Relaxed structures from a DFT study of these cases:
- an O vacancy with added 2 Cl near the interface of amorphous SiO2 on amorphous InGaZnO4
- an O vacancy near the interface of amorphous SiO2 on amorphous InGaZnO4

They can include metastable forms and reference structures, such as a clean host or a free molecule. Learned potentials proposed many of the starting structures, and made any amorphous part.

A periodic cell (Cl2Ga20In20O149Si35Zn20), relaxed in r2SCAN:
246
Lattice="11 0 0 0 11 0 0 0 26.3236" pbc="T T T"
Si 9.312 10.101 0.087
O 7.616 9.993 0.16
O 4.664 10.321 0.3
O 9.747 0.58 0.39
O 6.728 1.935 0.361
O 1.571 7.512 0.54
O 4.639 3.803 0.599
Zn 0.523 5.811 0.609
Ga 6.302 0.211 0.716
Zn 8.853 2.178 0.67
O 2.159 2.567 0.779
O 1.975 10.468 0.81
In 5.452 5.824 0.983
O 9.634 6.04 1.08
O 6.808 7.41 1.176
O 10.013 9.082 1.166
Ga 0.881 8.839 1.901
Zn 3.024 3.967 2.026
In 8.777 7.58 2.063
In 1.852 1.085 2.217
O 9.111 3.286 2.2
O 1.127 4.844 2.263
Zn 4.574 9.572 2.466
O 6.136 10.957 2.49
O 4.355 5.496 2.726
O 2.556 8.562 2.835
Ga 10.71 3.755 2.935
O 6.077 3.023 3.123
O 10.863 7.621 3.172
O 0.712 10.416 3.153
O 3.493 0.043 3.251
O 0.554 2.198 3.443
Zn 7.934 2.614 3.55
O 3.269 2.663 3.494
Zn 3.639 7.14 3.638
Ga 5.625 4.641 3.846
O 8.204 8.622 3.784
In 5.059 1.361 3.891
O 5.095 8.393 3.919
Zn 7.427 10.391 3.893
Zn 0.765 6.067 3.973
O 7.087 5.75 4.123
O 8.661 0.884 4.194
Ga 2.244 9.946 4.153
O 10.314 4.719 4.517
In 10.714 0.699 4.689
Zn 6.707 7.576 4.733
O 2.463 6.303 4.933
In 9.964 8.341 4.97
O 6.107 0.08 5.194
Ga 2.64 2.354 5.198
O 1.905 0.69 5.406
O 7.36 3.105 5.486
O 4.838 4.676 5.513
O 2.826 9.107 5.676
In 8.257 5.061 5.78
Zn 4.956 9.53 5.767
O 0.041 9.891 5.789
O 4.351 2.044 6.025
O 1.929 3.705 6.246
Zn 10.935 3.827 6.204
Ga 3.184 5.103 6.22
O 0.282 7.11 6.193
O 8.694 7.122 6.201
In 7.997 1.251 6.328
O 10.229 1.995 6.298
Ga 1.999 7.657 6.506
O 6.223 8.279 6.491
Ga 5.657 3.379 6.672
O 8.498 10.284 6.666
In 2.066 10.602 7.22
O 9.669 4.816 7.398
O 3.032 6.438 7.499
Ga 7.611 8.895 7.497
O 6.835 4.515 7.569
Ga 10.042 6.787 7.594
Zn 10.197 9.98 7.609
O 4.218 10.239 7.568
O 6.274 1.678 7.708
Ga 4.577 1.025 7.757
O 4.116 4.125 7.994
O 1.659 8.711 8.179
O 2.853 1.433 8.344
Zn 10.608 1.817 8.254
O 9.307 8.437 8.45
O 0.469 0.118 8.478
O 8.649 1.88 8.488
Ga 2.596 3.232 8.639
Zn 4.852 5.902 8.622
Ga 7.95 3.6 8.704
O 0.748 3.357 8.879
Cl 7.035 6.935 8.858
O 0.218 6.335 8.987
O 6.967 9.904 9.106
Ga 6.94 0.959 9.514
In 2.141 7.103 9.485
Ga 10.697 4.704 9.623
O 4.319 7.549 9.641
In 4.766 9.531 9.556
O 5.032 0.632 9.837
O 8.844 4.651 9.965
Zn 0.962 9.708 9.97
O 6.795 2.88 10.058
O 3.277 3.05 10.47
In 8.458 9.236 10.555
O 3.053 5.695 10.718
O 2.87 9.987 10.687
O 10.256 10.24 10.68
In 3.064 1.012 10.848
Zn 5.128 3.555 10.752
O 5.85 5.426 10.791
Ga 7.722 5.886 10.786
O 7.831 0.543 11.132
O 1.243 8.079 11.215
O 0.381 4.913 11.342
O 9.793 2.509 11.477
Ga 4.511 6.54 11.477
O 8.874 7.176 11.452
Zn 2.218 4.22 11.601
Ga 10.407 0.786 11.653
O 1.185 1.32 11.857
In 7.789 2.539 11.926
O 4.592 8.247 12.201
In 0.076 6.788 12.35
O 7.329 9.161 12.418
O 5.649 2.514 12.473
Zn 10.738 3.718 12.752
In 2.598 8.875 12.757
O 3.551 0.949 12.958
Cl 7.577 4.871 12.975
Zn 7.819 10.987 13.126
O 4.304 5.497 13.22
O 9.798 10.898 13.261
Zn 8.368 7.798 13.359
Si 5.031 1.349 13.507
O 2.106 4.131 13.529
O 2.009 6.857 13.522
Ga 5.671 9.043 13.511
O 5.897 10.971 13.545
O 10.238 8.288 13.615
O 10.255 5.408 13.73
O 1.219 10.122 13.841
In 1.675 1.408 13.934
O 8.121 1.897 13.984
Si 2.817 5.53 13.993
Si 10.642 9.777 14.1
O 10.78 2.404 14.159
In 5.423 4.07 14.391
O 6.724 7.779 14.504
O 4.002 9.185 14.546
O 4.963 2.179 14.877
Si 9.359 2.349 14.954
Si 9.733 5.304 15.256
O 9.045 3.857 15.493
O 3.253 5.536 15.566
O 8.64 6.481 15.562
O 10.15 9.9 15.643
O 6.234 5.343 15.662
Si 7.02 6.713 15.728
O 2.147 1.871 15.818
Si 3.998 9.624 16.122
O 9.566 1.4 16.242
O 0.022 5.47 16.204
O 5.301 10.553 16.322
O 2.672 10.418 16.582
O 7.795 10.591 16.714
Si 9.383 10.863 16.694
O 4.389 3.708 17
Si 2.428 0.959 17.09
Si 3.516 5.063 17.1
O 6.64 7.386 17.147
O 4.179 8.37 17.111
Si 6.404 0.123 17.339
O 6.261 1.74 17.428
Si 0.522 5.356 17.719
O 2.061 4.839 17.777
Si 4.908 2.492 17.936
Si 5.22 7.449 17.934
O 3.715 1.411 17.986
O 4.414 6.05 18.021
O 1.19 1.026 18.118
O 9.987 10.616 18.167
O 0.446 6.857 18.333
O 10.558 4.364 18.553
O 6.232 10.555 18.848
Si 10.936 0.618 19.015
O 10.031 1.908 19.386
O 5.254 3.1 19.397
O 5.632 8.047 19.39
O 2.466 7.957 19.675
Si 10.329 3.419 19.842
Si 0.995 7.275 19.781
Si 5.69 9.57 19.993
O 4.146 9.867 20.401
O 0.456 10.92 20.364
O 3.097 4.103 20.501
O 0.015 8.329 20.518
Si 4.673 3.847 20.689
O 9.094 3.981 20.741
O 1.123 5.936 20.666
O 0.664 3.382 20.754
O 5.334 5.315 20.907
Si 3.201 8.677 20.937
Si 1.705 4.526 21.175
Si 0.532 9.644 21.33
O 6.533 9.74 21.354
O 3.994 7.541 21.782
O 2.046 9.355 21.839
O 4.931 2.956 22.008
Si 5.021 6.343 22.117
Si 8.793 3.899 22.327
O 6.446 6.969 22.506
O 7.508 2.966 22.597
O 10.669 9.923 22.64
O 1.885 4.695 22.765
O 8.874 8.025 22.836
Si 6.604 10.333 22.878
O 5.956 0.811 22.978
Si 6.048 2.413 23.037
O 8.513 5.378 22.972
O 10.138 3.394 23.066
Si 7.862 6.841 23.232
O 8.187 10.561 23.169
O 4.385 5.477 23.354
Si 9.349 9.478 23.41
Si 2.924 5.044 23.942
O 5.942 9.363 23.97
O 5.7 2.938 24.529
Si 10.571 3.449 24.632
O 2.968 3.692 24.838
O 2.429 6.358 24.765
O 7.647 6.899 24.848
O 0.735 2.353 24.878
O 9.683 9.419 24.982
O 2.867 9.103 25.129
O 3.004 0.938 25.201
O 10.93 4.944 25.204
O 9.142 3.206 25.396
Si 2.243 2.381 25.488
In 6.286 8.394 25.706
In 8.74 5.288 25.757
Si 2.792 7.59 25.76
Si 3.109 10.488 25.973
Si 5.928 3.255 26.099
O 6.875 4.58 26.311
O 4.349 7.316 26.268

A periodic cell (Cl2Ga20In20O149Si35Zn20, charge +2), relaxed in HSE06:
246
Lattice="11 0 0 0 11 0 0 0 26.3236" pbc="T T T"
O 6.883 4.553 0.004
Si 9.317 10.079 0.103
O 4.74 10.3 0.052
O 7.627 9.977 0.195
O 9.785 0.543 0.413
O 6.727 1.899 0.422
Zn 8.856 2.136 0.54
O 1.569 7.484 0.514
O 4.657 3.763 0.581
Zn 0.459 5.805 0.562
Ga 6.264 0.161 0.701
O 2.162 2.485 0.72
O 2.102 10.418 0.805
In 5.409 5.806 0.916
O 9.557 6.03 1.008
O 6.676 7.45 1.117
O 10.006 9.049 1.175
Zn 3.009 3.874 1.944
In 8.643 7.59 1.87
Ga 0.926 8.742 1.875
O 9.089 3.21 2.133
In 1.881 1 2.172
O 1.074 4.737 2.176
O 6.018 10.818 2.468
O 4.309 5.433 2.666
Zn 4.575 9.419 2.657
Ga 10.711 3.614 2.83
O 2.697 8.482 2.826
O 10.977 7.504 3.078
O 0.721 10.271 3.123
O 6.007 2.866 3.191
O 3.478 10.96 3.334
O 0.488 2.04 3.354
Zn 7.858 2.475 3.366
O 3.153 2.554 3.426
O 8.165 8.565 3.64
Zn 3.66 7.017 3.723
Ga 5.536 4.532 3.776
Zn 7.393 10.312 3.791
O 6.994 5.645 3.895
Zn 0.812 5.921 3.851
In 5.001 1.241 3.974
Ga 2.223 9.856 4.136
O 8.547 0.849 4.185
O 5.123 8.267 4.214
O 10.351 4.54 4.457
In 10.62 0.617 4.621
Zn 6.834 7.441 4.793
In 9.963 8.187 4.753
O 2.407 6.166 4.94
Ga 2.501 2.216 5.12
O 6.173 10.956 5.233
In 8.407 4.953 5.287
O 1.708 0.572 5.405
O 4.744 4.603 5.441
O 7.281 3.197 5.615
O 2.616 9.043 5.697
O 10.481 9.866 5.733
O 8.609 6.956 5.807
O 4.201 1.91 5.89
Zn 5.044 9.396 5.895
O 0.206 7.044 6.096
O 1.817 3.571 6.224
Ga 3.115 4.955 6.25
In 7.875 1.224 6.278
O 10.06 1.855 6.277
Zn 10.823 3.648 6.258
Ga 1.926 7.529 6.472
Ga 5.625 3.515 6.689
O 6.193 7.996 6.85
O 9.4 4.786 7.233
In 1.951 10.497 7.236
O 3.163 6.428 7.393
Ga 9.975 6.633 7.433
O 4.226 10.189 7.518
O 8.075 10.531 7.506
Ga 4.445 1.013 7.603
O 6.093 1.84 7.561
Zn 9.953 9.841 7.594
O 6.451 4.91 7.715
O 3.921 3.896 7.886
Zn 5.272 6.63 7.936
Ga 7.469 8.814 7.888
O 2.703 1.259 8.244
O 1.599 8.615 8.163
Zn 10.332 1.655 8.272
O 9.168 8.104 8.255
O 8.459 2.251 8.428
O 0.264 10.961 8.45
Ga 2.352 3.035 8.475
Ga 7.933 4.052 8.496
O 0.376 6.144 8.709
O 0.52 3.233 8.759
Ga 6.823 1.437 9.287
In 2.245 6.987 9.368
O 4.337 7.691 9.402
O 5.017 0.736 9.65
Ga 10.779 4.694 9.627
O 6.81 9.054 9.609
In 4.74 9.671 9.628
Zn 4.837 4.155 9.774
O 8.929 4.914 9.83
O 6.6 3.26 9.93
Zn 0.9 9.647 9.967
O 3.09 3.073 10.276
O 3.462 5.633 10.533
O 6.277 6.069 10.494
O 7.672 0.658 10.739
O 2.836 10.127 10.725
In 3.116 1.138 10.895
Ga 8.006 6.067 10.931
In 8.333 9.62 10.887
O 10.287 10.298 10.892
Ga 4.772 6.87 11.101
O 1.409 8.005 11.109
O 0.488 4.974 11.307
O 9.694 2.486 11.62
Zn 2.387 4.341 11.572
O 9.069 7.376 11.579
In 7.665 2.579 11.65
Ga 10.512 0.859 11.827
O 1.232 1.505 11.973
O 4.728 8.485 12.039
In 0.188 6.898 12.372
O 5.832 2.269 12.502
Zn 10.741 3.795 12.718
In 2.698 8.996 12.71
Cl 4.965 4.285 12.845
Cl 7.922 4.766 12.835
O 7.591 9.377 12.825
O 3.604 0.946 12.98
O 4.352 5.868 13.103
O 9.847 0.045 13.465
O 2.19 4.382 13.489
Zn 8.54 7.823 13.523
Ga 5.781 9.029 13.515
Si 5.085 1.292 13.553
O 2.109 7.07 13.562
O 10.412 8.391 13.706
O 5.963 10.94 13.686
Zn 7.894 0.125 13.816
O 10.442 5.491 13.762
O 1.309 10.249 13.827
In 1.78 1.487 14.013
Si 2.9 5.728 14.019
O 10.855 2.528 14.2
Si 10.766 9.876 14.194
O 6.674 7.561 14.362
O 8.121 2.041 14.527
O 4.113 9.183 14.524
O 4.962 2.047 14.947
Si 9.59 2.479 15.18
Si 9.901 5.443 15.271
In 6.52 3.185 15.425
O 8.714 6.561 15.432
O 6.456 5.132 15.598
O 3.381 5.676 15.563
Si 7.065 6.592 15.617
O 9.235 3.998 15.664
O 10.317 9.989 15.756
O 2.096 1.881 15.935
Si 4.104 9.623 16.097
O 0.143 5.692 16.233
O 9.885 1.503 16.421
O 5.432 10.52 16.361
O 2.793 10.442 16.528
O 7.931 10.827 16.597
Si 9.549 10.961 16.791
O 4.46 3.727 17.042
O 6.688 7.317 17.002
Si 2.464 0.916 17.145
Si 3.612 5.127 17.067
O 4.257 8.367 17.075
Si 6.517 0.186 17.313
O 6.288 1.853 17.338
O 2.156 4.912 17.74
Si 0.635 5.479 17.743
Si 5.329 7.468 17.873
O 3.768 1.388 18.02
Si 4.89 2.515 18.018
O 4.538 6.067 18.006
O 1.285 0.84 18.232
O 9.974 10.649 18.299
O 0.576 6.962 18.378
O 10.639 4.473 18.521
O 6.427 10.689 18.831
Si 10.972 0.641 19.126
O 10.124 2.001 19.324
O 5.837 8.137 19.259
O 5.333 3.059 19.454
O 2.608 8.068 19.664
Si 10.377 3.514 19.799
Si 1.16 7.359 19.815
Si 5.88 9.626 19.933
O 4.345 9.922 20.345
O 0.375 0.015 20.539
O 3.139 4.008 20.476
O 1.335 5.996 20.645
O 0.189 8.389 20.583
O 0.689 3.468 20.721
Si 4.709 3.829 20.732
O 9.125 4.052 20.684
O 5.311 5.32 20.899
Si 3.355 8.786 20.915
Si 1.785 4.543 21.15
O 6.74 9.765 21.272
Si 0.662 9.702 21.419
O 4.101 7.621 21.757
O 2.228 9.533 21.792
O 4.967 2.96 22.054
Si 5.055 6.37 22.106
Si 8.833 3.945 22.274
O 6.507 6.941 22.449
O 7.541 3.028 22.538
O 1.939 4.671 22.737
O 8.928 8.031 22.834
O 10.87 9.813 22.793
Si 6.787 10.353 22.8
O 6.105 0.813 22.9
Si 6.13 2.407 23.025
O 10.17 3.404 22.994
O 8.574 5.401 22.977
O 8.368 10.594 23.091
Si 7.899 6.862 23.217
O 4.394 5.528 23.347
Si 9.453 9.456 23.426
Si 2.948 5.03 23.927
O 6.129 9.354 23.856
O 5.792 2.873 24.538
Si 10.575 3.446 24.563
O 2.394 6.319 24.747
O 0.738 2.36 24.822
O 2.994 3.67 24.814
O 7.63 6.898 24.824
O 9.667 9.381 25.012
O 2.971 0.901 25.114
O 2.836 9.07 25.068
O 10.895 4.933 25.164
O 9.134 3.183 25.3
Si 2.244 2.348 25.425
In 6.228 8.43 25.63
In 8.716 5.258 25.661
Si 2.771 7.567 25.709
Si 3.145 10.46 25.884
Si 5.958 3.216 26.106
O 4.326 7.287 26.19

A periodic cell (Cl2Ga20In20O149Si35Zn20, charge +1, net moment 1 μB), relaxed in HSE06:
246
Lattice="11 0 0 0 11 0 0 0 26.3236" pbc="T T T"
Si 9.3 10.065 0.086
O 4.696 10.302 0.141
O 7.608 9.97 0.174
O 9.762 0.537 0.361
O 6.725 1.903 0.387
O 1.558 7.481 0.524
Zn 8.853 2.137 0.561
O 4.654 3.764 0.592
Zn 0.462 5.79 0.572
Ga 6.269 0.173 0.685
O 2.183 2.487 0.749
O 2.04 10.42 0.794
In 5.425 5.802 0.931
O 9.559 6.022 1.011
O 6.714 7.432 1.13
O 9.996 9.062 1.181
In 8.685 7.576 1.925
Ga 0.916 8.758 1.881
Zn 3.033 3.878 1.987
In 1.881 0.995 2.181
O 9.134 3.161 2.168
O 1.092 4.738 2.192
O 6.072 10.856 2.457
Zn 4.593 9.46 2.569
O 4.363 5.425 2.695
O 2.677 8.507 2.797
Ga 10.741 3.605 2.871
O 10.939 7.523 3.09
O 0.747 10.294 3.141
O 6.081 2.884 3.167
O 3.498 10.986 3.292
O 0.562 2.054 3.409
Zn 7.941 2.434 3.453
O 3.241 2.598 3.506
Zn 3.692 7.061 3.656
O 8.189 8.547 3.696
Ga 5.592 4.525 3.81
Zn 7.414 10.303 3.8
In 5.042 1.27 3.93
Zn 0.788 5.943 3.864
O 7.033 5.638 4.015
O 5.145 8.307 4.096
Ga 2.265 9.86 4.134
O 8.652 0.761 4.217
O 10.379 4.536 4.488
In 10.712 0.592 4.674
Zn 6.819 7.458 4.811
In 9.972 8.184 4.827
O 2.443 6.197 4.862
Ga 2.595 2.224 5.193
O 6.167 10.994 5.18
O 1.829 0.572 5.439
O 7.464 2.991 5.433
In 8.421 4.92 5.435
O 4.789 4.535 5.48
O 2.737 9.028 5.671
Zn 5.01 9.517 5.805
O 10.745 9.801 5.761
O 8.655 6.937 5.902
O 4.289 1.883 5.994
Ga 3.158 5.045 6.141
O 0.253 6.963 6.085
In 7.988 1.149 6.335
O 10.228 1.842 6.323
O 1.955 3.608 6.299
Zn 10.94 3.654 6.253
Ga 1.92 7.575 6.479
Ga 5.435 3.273 6.748
O 6.169 8.178 6.693
O 6.996 4.244 7.151
O 9.591 4.718 7.311
O 8.25 10.368 7.277
In 2.047 10.487 7.27
O 3.168 6.441 7.361
Ga 10.033 6.617 7.479
O 6.188 1.643 7.635
Zn 10.107 9.795 7.62
O 4.212 10.11 7.607
Ga 4.518 0.89 7.824
Zn 4.913 7.223 7.844
Ga 7.542 8.763 7.848
O 4.156 3.905 8.051
O 1.609 8.584 8.105
O 2.768 1.308 8.309
Zn 10.536 1.643 8.318
O 9.288 8.134 8.273
O 8.607 1.996 8.466
Cl 7.019 6.319 8.537
O 0.396 10.933 8.504
Ga 2.514 3.103 8.558
Ga 8.17 3.792 8.577
O 0.392 6.162 8.782
O 0.672 3.25 8.864
Ga 6.889 1.359 9.399
In 2.166 7.089 9.484
O 6.836 9.207 9.531
O 4.25 7.706 9.581
Ga 10.818 4.694 9.675
O 5.014 0.708 9.769
O 6.77 3.185 9.924
O 8.972 4.785 9.948
In 4.772 9.631 9.913
Zn 5.004 4.102 9.984
Zn 0.866 9.758 10.106
O 3.227 3.127 10.379
O 3.142 5.772 10.762
Ga 7.756 5.995 10.77
O 2.809 10.149 10.819
O 7.571 0.599 10.918
O 5.945 5.622 10.949
O 10.207 10.39 10.876
In 3.058 1.167 10.969
In 8.309 9.564 10.972
O 1.264 8.099 11.18
O 0.436 4.983 11.391
O 9.64 2.485 11.536
Ga 4.575 6.676 11.484
O 8.707 7.367 11.508
Zn 2.285 4.292 11.62
Ga 10.488 0.895 11.914
In 7.632 2.463 11.904
O 1.2 1.598 11.986
O 4.683 8.464 12.112
In 0.167 6.882 12.45
O 5.667 2.575 12.56
Zn 10.489 3.832 12.666
In 2.63 8.98 12.791
Cl 7.755 4.809 12.925
O 7.484 9.437 12.91
O 3.521 1.091 13.036
O 4.381 5.68 13.264
O 9.829 0.009 13.46
O 2.076 6.914 13.524
Zn 8.378 7.777 13.499
Si 4.997 1.468 13.604
O 2.286 4.178 13.569
O 10.252 8.355 13.646
Ga 5.698 9.133 13.601
O 5.847 0.099 13.683
O 10.308 5.504 13.764
O 1.25 10.104 13.816
Zn 7.834 0.116 13.918
In 1.825 2.007 14.027
Si 2.924 5.629 14.042
O 8.143 2.028 14.125
O 10.781 2.611 14.146
In 5.549 4.148 14.2
Si 10.712 9.821 14.171
O 6.573 7.649 14.445
O 4.026 9.194 14.561
O 4.834 2.375 14.909
Si 9.427 2.487 15.035
Si 9.758 5.425 15.284
O 8.604 6.574 15.47
O 9.12 3.977 15.603
O 3.275 5.619 15.617
O 6.307 5.232 15.668
Si 6.962 6.666 15.695
O 10.242 9.923 15.733
O 2.006 1.961 15.997
Si 4.009 9.658 16.135
O 0.014 5.693 16.238
O 9.72 1.476 16.255
O 5.341 10.55 16.323
O 2.699 10.485 16.538
O 7.835 10.767 16.5
Si 9.451 10.948 16.7
O 4.319 3.738 17.119
Si 3.502 5.11 17.146
O 6.609 7.374 17.096
O 4.178 8.419 17.135
Si 2.404 0.966 17.167
Si 6.452 0.175 17.291
O 6.237 1.772 17.414
Si 0.511 5.503 17.747
O 2.026 4.939 17.788
Si 5.223 7.481 17.931
O 3.718 1.4 18.026
Si 4.89 2.506 17.976
O 4.405 6.101 18.051
O 1.215 0.868 18.249
O 9.876 10.701 18.224
O 0.477 6.986 18.39
O 10.513 4.515 18.542
O 6.418 10.539 18.775
Si 10.874 0.657 19.084
O 10.042 2.022 19.313
O 5.295 3.062 19.443
O 5.707 8.079 19.361
O 2.537 8.09 19.667
Si 10.298 3.527 19.798
Si 1.097 7.362 19.816
Si 5.82 9.601 19.942
O 4.291 9.948 20.356
O 3.087 3.986 20.492
O 0.241 10.998 20.499
O 1.303 6.003 20.647
O 0.122 8.372 20.607
O 0.62 3.488 20.712
Si 4.669 3.828 20.701
O 9.062 4.049 20.718
O 5.235 5.338 20.88
Si 3.29 8.812 20.911
Si 1.735 4.541 21.145
O 6.671 9.769 21.293
Si 0.582 9.715 21.397
O 4.029 7.646 21.773
O 2.153 9.573 21.77
O 4.953 2.982 22.043
Si 4.99 6.385 22.084
Si 8.799 3.924 22.303
O 6.454 6.936 22.442
O 7.527 2.987 22.583
O 1.889 4.672 22.741
O 8.878 8.016 22.822
O 10.8 9.832 22.781
Si 6.713 10.346 22.821
O 6.039 0.81 22.931
Si 6.085 2.408 23.027
O 10.149 3.401 23.017
O 8.523 5.381 23.006
O 8.294 10.571 23.131
Si 7.847 6.849 23.206
O 4.35 5.535 23.334
Si 9.398 9.44 23.423
Si 2.913 5.032 23.919
O 6.047 9.356 23.888
O 5.741 2.892 24.535
Si 10.567 3.449 24.582
O 2.972 3.676 24.82
O 2.383 6.319 24.761
O 7.594 6.895 24.817
O 0.727 2.363 24.861
O 9.64 9.335 25.008
O 2.966 0.902 25.136
O 2.838 9.065 25.087
O 10.895 4.941 25.165
O 9.132 3.198 25.331
Si 2.24 2.354 25.448
In 6.237 8.408 25.645
In 8.71 5.275 25.655
Si 2.767 7.56 25.727
Si 3.12 10.458 25.905
Si 5.945 3.223 26.097
O 4.321 7.282 26.221
O 6.878 4.554 26.317

A periodic cell (Cl2Ga20In20O149Si35Zn20, charge +1, net moment 1 μB), relaxed in HSE06:
246
Lattice="11 0 0 0 11 0 0 0 26.3236" pbc="T T T"
O 4.755 10.311 0
Si 9.306 10.056 0.124
O 7.616 9.963 0.179
O 9.766 0.523 0.434
O 6.721 1.904 0.377
O 1.514 7.495 0.524
Zn 8.859 2.133 0.57
O 4.64 3.763 0.564
Zn 0.423 5.782 0.616
Ga 6.272 0.172 0.666
O 2.161 2.503 0.738
O 2.152 10.469 0.81
In 5.36 5.809 0.887
O 9.513 6.023 1.005
O 6.611 7.464 1.135
O 9.96 9.022 1.221
In 8.581 7.554 1.887
Ga 0.879 8.676 1.942
Zn 2.995 3.874 1.983
In 1.898 0.993 2.192
O 9.096 3.166 2.176
O 1.053 4.718 2.228
O 6.031 10.789 2.426
Zn 4.582 9.38 2.624
O 4.314 5.418 2.667
O 2.688 8.443 2.816
Ga 10.704 3.57 2.893
O 6.026 2.854 3.094
O 10.965 7.447 3.131
O 0.749 10.246 3.119
O 3.508 10.921 3.349
O 0.525 2.011 3.404
Zn 7.892 2.437 3.457
O 3.185 2.531 3.461
Ga 5.569 4.505 3.737
Zn 3.647 6.997 3.743
O 8.149 8.498 3.682
Zn 7.439 10.282 3.725
In 5.039 1.234 3.9
O 7.026 5.593 3.974
Zn 0.785 5.865 3.951
Ga 2.243 9.81 4.14
O 8.646 0.74 4.154
O 5.124 8.248 4.182
O 10.331 4.471 4.527
In 10.682 0.542 4.66
Zn 6.817 7.394 4.836
In 9.921 8.104 4.811
O 2.44 6.096 4.974
Ga 2.58 2.175 5.173
O 6.23 10.985 5.152
O 1.781 0.536 5.434
O 7.33 2.943 5.431
O 4.797 4.505 5.416
In 8.346 4.849 5.46
O 2.631 8.951 5.675
O 10.657 9.742 5.733
Zn 5.084 9.52 5.779
O 4.3 1.841 5.926
O 8.594 6.874 5.902
O 0.188 6.905 6.093
In 7.946 1.094 6.275
O 10.114 1.783 6.321
O 1.906 3.528 6.314
Zn 10.881 3.581 6.279
Ga 3.233 4.957 6.289
Ga 1.861 7.492 6.493
Ga 5.583 3.226 6.57
O 6.221 8.171 6.753
O 6.92 4.409 7.282
O 9.54 4.682 7.331
In 2.043 10.422 7.252
O 8.285 10.389 7.342
O 3.15 6.456 7.428
Ga 10.002 6.547 7.497
O 4.225 10.102 7.487
O 6.176 1.671 7.634
Zn 10.117 9.688 7.612
Ga 4.517 0.874 7.765
O 4.029 3.857 7.842
Zn 4.783 7.487 7.822
Ga 7.529 8.808 7.895
O 1.541 8.547 8.119
O 2.757 1.238 8.263
Zn 10.408 1.56 8.319
O 9.197 8.022 8.314
Ga 2.386 3.021 8.388
O 0.364 10.897 8.465
O 8.545 2.082 8.574
Ga 8.114 3.874 8.64
O 0.565 3.178 8.806
Cl 6.332 5.974 8.766
O 0.453 6.102 8.755
Ga 6.843 1.454 9.437
In 2.228 7.046 9.489
O 4.175 7.882 9.602
O 6.867 9.295 9.565
O 5 0.739 9.75
Zn 4.828 4.152 9.704
Ga 10.855 4.655 9.681
O 8.989 4.967 9.909
O 6.651 3.297 9.976
Zn 0.881 9.74 10.068
In 4.83 9.704 10.116
O 3.104 3.137 10.222
O 3.619 5.656 10.626
O 2.756 10.226 10.841
O 10.221 10.444 10.846
In 3.007 1.23 10.914
O 7.552 0.693 10.967
Ga 8.102 6.205 10.965
In 8.323 9.648 11.003
O 1.366 8.091 11.152
O 0.588 5.01 11.34
O 6.538 6.967 11.258
O 9.664 2.598 11.544
Ga 4.788 6.815 11.512
Zn 2.471 4.376 11.589
O 9.205 7.486 11.639
Ga 10.454 0.963 11.856
In 7.64 2.561 11.936
O 1.176 1.621 11.987
O 4.655 8.662 12.138
In 0.19 6.956 12.425
O 5.669 2.654 12.618
Zn 10.742 3.83 12.681
In 2.642 9.095 12.805
Cl 7.724 4.881 12.869
O 7.559 9.482 12.942
O 3.551 1.089 12.978
O 4.492 5.834 13.237
O 9.863 0.067 13.445
O 2.399 4.33 13.503
O 2.146 7.052 13.506
Si 4.999 1.498 13.601
Zn 8.521 7.913 13.597
Ga 5.727 9.2 13.628
O 5.887 0.149 13.673
O 10.379 5.524 13.718
O 10.444 8.444 13.787
Zn 7.863 0.187 13.935
O 1.314 10.342 13.888
In 1.75 1.621 14.047
Si 3.006 5.763 13.991
O 8.183 2.091 14.123
O 10.844 2.622 14.185
Si 10.77 9.95 14.23
In 5.449 4.168 14.273
O 6.594 7.779 14.514
O 4.03 9.278 14.59
O 4.806 2.354 14.934
Si 9.461 2.562 15.035
Si 9.81 5.49 15.229
O 8.647 6.651 15.366
O 9.151 4.062 15.565
O 6.381 5.271 15.611
O 3.384 5.703 15.574
Si 7.002 6.719 15.674
O 10.308 10.089 15.782
O 2.021 1.906 15.987
O 0.029 5.785 16.218
Si 4.049 9.696 16.17
O 9.704 1.6 16.306
O 5.358 10.626 16.329
O 7.857 10.841 16.497
Si 9.461 0.069 16.743
O 2.731 10.473 16.651
O 4.348 3.794 17.077
Si 3.544 5.18 17.111
O 6.705 7.335 17.133
O 4.292 8.44 17.128
Si 2.421 0.98 17.215
Si 6.472 0.24 17.296
O 6.256 1.836 17.422
O 2.056 5.011 17.722
Si 0.541 5.58 17.72
Si 5.309 7.493 17.945
O 3.73 1.475 18.046
Si 4.906 2.574 17.967
O 4.451 6.134 18.052
O 1.228 0.922 18.297
O 9.864 10.798 18.267
O 0.529 7.06 18.368
O 10.547 4.595 18.529
O 6.454 10.584 18.768
Si 10.877 0.737 19.13
O 10.05 2.11 19.329
O 5.315 3.15 19.423
O 5.777 8.111 19.369
O 2.587 8.153 19.659
Si 10.31 3.62 19.796
Si 1.144 7.431 19.799
Si 5.88 9.638 19.942
O 4.354 9.986 20.365
O 0.225 0.074 20.547
O 3.098 4.026 20.477
O 1.344 6.067 20.623
O 0.165 8.443 20.582
O 0.631 3.561 20.706
Si 4.679 3.878 20.698
O 9.084 4.156 20.723
O 5.231 5.389 20.898
Si 3.329 8.871 20.913
Si 1.756 4.603 21.131
O 6.751 9.813 21.276
Si 0.608 9.772 21.405
O 2.188 9.652 21.749
O 4.045 7.699 21.788
O 4.965 3.01 22.025
Si 4.995 6.432 22.107
Si 8.81 3.984 22.306
O 6.468 6.964 22.454
O 7.534 3.045 22.553
O 1.898 4.725 22.725
O 10.842 9.832 22.802
Si 6.768 10.381 22.809
O 6.086 0.843 22.904
O 8.895 8.046 22.858
Si 6.104 2.44 23.007
O 10.151 3.44 23.016
O 8.528 5.42 23.059
Si 7.847 6.895 23.244
O 8.344 10.607 23.151
O 4.347 5.587 23.356
Si 9.436 9.467 23.454
O 6.092 9.372 23.846
Si 2.9 5.079 23.922
O 5.756 2.911 24.517
Si 10.562 3.454 24.585
O 2.337 6.365 24.742
O 0.727 2.369 24.841
O 2.95 3.722 24.817
O 7.574 6.937 24.85
O 9.687 9.367 25.036
O 2.982 0.946 25.104
O 2.799 9.102 25.073
O 10.884 4.938 25.192
O 9.126 3.182 25.325
Si 2.238 2.382 25.439
In 8.692 5.27 25.635
In 6.173 8.456 25.633
Si 2.715 7.6 25.717
Si 3.15 10.498 25.868
Si 5.944 3.227 26.087
O 4.27 7.309 26.199
O 6.862 4.569 26.314
